compound  system  method  remark  result
Ti_Ni substitutional defect at the coincidence-site interface of NiAl(110) and cubic (3C) SiC(111) with Si termination  1 solute per 1.16 nm², 10:14 surface unit cell match, twist angle 10.9°, SiC strain 1.4% and -0.6%  r2SCAN  not checked against measurements; an idealized interface, with no sites tried inside the SiC  ΔE_seg for the lowest-energy segregation site, bulk NiAl substitutional reference (negative = attractive) -2.39 eV
W substituting for Ni at the Σ9 (221)[1-10] symmetric tilt grain boundary in CsCl-type NiAl  substituting for Ni 1.3 Å from the boundary plane, one solute atom per 0.74 nm²  r2SCAN  not checked against measurements  E_seg relative to a substitutional site in bulk NiAl (negative if bound) 0.32 eV
ruthenium substituting for nickel at the coincidence interface of NiAl(110) with N-terminated wurtzite-type AlN(000-1)  solute replacing Ni, d = 2.7 Å from the interface plane, solute density 1/0.93 nm⁻², coincidence cell 8:11, twist 12.4°, ε(AlN) = 3.7%, -2.7%  r2SCAN  not checked against measurements; an idealized interface, with no sites tried inside the AlN  E_seg relative to a substitutional site in bulk NiAl (negative if bound) -0.19 eV
Cu substituting for Al at the coincidence interface of NiAl(110) with two sheets of graphene  substituting on the most compressed Al site, one solute atom per 1.04 nm², matched at 9:20 surface cells, rotated by 30°, graphene strained by 0.8% and -1.2%  r2SCAN+rVV10  not checked against measurements; an idealized interface, with no sites tried inside the graphene  E_seg relative to a substitutional site in bulk NiAl (negative if bound) 0.15 eV